Formula	System	Theory	Mean distance from O to 3 Mo neighbours (for the defect's O) [Å]
2H-MoS2	complex of an O atom occupying a S lattice site and a Se atom occupying a S lattice site, 2H polytype, at the measured lattice, charge 0, C1 symmetry	DFT (PBEsol)	2.058